Computed values

[RPBE//rev-vdW-DF2] reaction Ru(PhEt)(chd)* → Ru(cyclo[CH2CHCHCHCHCH])(PhEt)* + H* on Ru(10-15) precovered with 1.2 PhEt per nm², 1.69 nm² cell, PhEt: ethylbenzene, chd: 1,3-cyclohexadiene: E_TS − E(gas-phase reactant) = -0.96 eV, TS energy shift, covered minus clean surface, gas-referenced = 1.03 eV
[RPBE//rev-vdW-DF2] MoOCl3* → MoOCl2* + Cl* on Mo(110) precovered with 10.7 H/nm², slab area 1.12 × 10⁻¹⁴ cm² per cell (remark: the barrier may be too low, as DFT didn't follow the whole path): E_TS − E(gas-phase reactant) = -1.92 eV, TS energy shift, covered minus clean surface, gas-referenced = 1.08 eV
[RPBE//rev-vdW-DF2] reaction Ir(hfac)(CO)2* → Ir(CO)2* + hfac* on Ir(111) precovered with 5.6 CO per nm², 1.61 nm² cell, hfac: hexafluoroacetylacetonate (remark: DFT didn't follow the whole path): E_TS − E(gas-phase reactant) = 3.11 eV